Simulation summary

Q: What does r2SCAN+D4 give for Si3Te4 in R-3m, No. 166?
A: The bulk modulus B is 36 GPa.

Q: What does r²SCAN give for MnPd4Au3 in I4/mmm, No. 139?
A: The atomic volume is 15.8 Å^3/atom.

Task: estimate the r2SCAN+rVV10 result for Sr2ZnGe2OS6 in P-42_1m, No. 113.
Answer: modulus of rigidity 26 GPa and E 67 GPa

Q: What does r²SCAN give for Sc3GaO6 in Ia-3 (temperature: 300)?
A: The four-phonon scattering fraction for heat-carrying modes at 300 K from the Boltzmann transport equation with r2SCAN is 3.7 %.

Task: estimate the vdW-DF-cx result for NaPb3O6 in R3.
Answer: formation energy from the elements -1.07 eV/atom

Task: estimate the r2SCAN0 result for CaHgO2 in R-3m, No. 166.
Answer: calculated energy gap 4.85 eV

Task: estimate the Boltzmann equation in PET-OMat, on a structure that the potential relaxed and DFT didn't result for Ca2Mn3O8 in C2/m, No. 12 (temperature: 300).
Answer: κ_C/(κ_P + κ_C) at 300 K (phonon BTE, ML potential) 2.40 %, 4-phonon scattering normalised by total scattering for heat-transporting modes at 300 K (phonon Boltzmann equation, MLFF) 3.1 %, κ-weighted median phonon MFP (MLIP, BTE, 300 K) 46.7 nm, BTE-calculated a-axis lattice thermal conductivity κ_L at T = 300 K using a machine learning potential (MLP) 9.39 W/m·K, lattice thermal conductivity κ_b at 300 K from BTE calculations with an ML potential 15.00 W/m·K and κ_ph ∥ c (300 K, BTE, ML potential) 15.96 W/m·K

Task: estimate the HSE result for zircon-type ScAsO4 in I41/amd.
Answer: calculated lowest direct bandgap 6.09 eV, theoretical density 4.42 g/cc and energy above the convex hull of competing phases -114 meV atom⁻¹

Task: estimate the r²SCAN result for TmCr4Al8 in I4/mmm, No. 139.
Answer: spectral bandwidth of optical hyperbolicity 0.00 eV, chroma 5, CIE L* 76.7, a* (CIE 1976 L*a*b*) 2, CIE b* -5 and lowest plasma energy ħω_p over all polarisations 1.58 eV

Task: estimate the r²SCAN result for MgNi2O3 in Immm, No. 71.
Answer: formation energy from the elements -1.78 eV/atom

Q: What does HSE give for NOCl in P2_1/m, No. 11?
A: The calculated lowest direct bandgap is 2.86 eV.

Q: What does r²SCAN give for CaSO3 in Pnma, No. 62?
A: The κ_lat along the a axis at 300 K from the phonon Boltzmann equation in r2SCAN is 2.59 W/m·K, the κ_ph(300 K) parallel to b from the Peierls–Boltzmann equation at the r²SCAN level is 3.26 W/m·K, the c-axis κ_lat at 300 K from first-principles Boltzmann transport (r²SCAN) is 2.57 W/m·K, the MFP below which phonons contribute 50% of κ_lat at 300 K (r²SCAN, BTE) is 11.0 nm, the average lattice thermal conductivity κ_L at 300 K without isotope scattering (Boltzmann transport equation, r2SCAN) is 2.82 W/m·K and the four-phonon scattering fraction for heat-carrying modes at 300 K from the Boltzmann transport equation with r2SCAN is 19.7 %.

Q: What does r²SCAN give for ScTi2W in Fm-3m, No. 225?
A: The formation energy from the elements is 0.14 eV/atom.

Task: estimate the r2SCAN+rVV10 result for Ni5SnAs2 in Immm, No. 71.
Answer: theoretical density 8.80 g/cc, energy above the convex hull of competing phases 34 meV atom⁻¹, E_coh 4.49 eV/atom and electronic density of states at the Fermi level N(E_F) 0.63 per eV per atom

Q: What does r²SCAN give for Zr5C4O in R-3m, No. 166?
A: The theoretical density is 6.67 g/cc, the energy above the convex hull of competing phases is 49 meV atom⁻¹, the E_coh is 7.56 eV/atom and the electronic density of states at the Fermi level N(E_F) is 0.30 per eV per atom.

Task: estimate the Boltzmann equation in r2SCAN result for BaSr2AlO4F in I4/mcm, No. 140.
Answer: directionally averaged lattice thermal conductivity κ_L at 300 K from the r2SCAN phonon BTE 3.45 W/m·K, r2SCAN BTE phonon thermal conductivity κ_ph in the direction of poorest heat conduction at 300 K 3.42 W/m·K, ratio of largest to smallest principal lattice thermal conductivity at 300 K from the phonon Boltzmann equation at the r²SCAN level 1.03, mean fractional phonon linewidth at T = 300 K from r²SCAN Boltzmann transport calculations 2.11 % and off-diagonal fraction κ_OD/κ_L at 300 K (BTE, r2SCAN) 9.39 %

Q: What does r2SCAN+U give for the (010) face of MnSiO3 in C2/c, No. 15?
A: The surface energy is 0.92 J/m².

Q: What does Slack's formula on r2SCAN's elastic constants give for CaMg2P2 in P-3m1, No. 164?
A: The κ_L (Slack, 300 K) is 27.4 W/m·K.

Q: What does r2SCAN+rVV10 give for CsBi5S8 in C2/m, No. 12?
A: The formation energy from the elements is -0.58 eV/atom.

Task: estimate the r2SCAN with the coupling to phonons result for ScGa2S4 in R-3m, No. 166.
Answer: r2SCAN Sommerfeld coefficient 11.33 mJ/(mol K²)

Task: estimate the r²SCAN result for TmTaB4 in Pbam, No. 55.
Answer: bulk modulus B 223 GPa

Task: estimate the r2SCAN, from the optical spectrum result for Mo5Ge3 in I4/mcm, No. 140.
Answer: Drude plasma frequency 3.17 eV

Q: What does GGA-PBEsol give for the (10-12) face of Ti10Sn3Sb3 in P-62m, No. 189?
A: The vacuum work function is 4.20 eV.

Q: What does r2SCAN+rVV10 give for the (10-14) face of GeAs2S6 in R3, No. 146?
A: The surface energy is 0.25 J/m².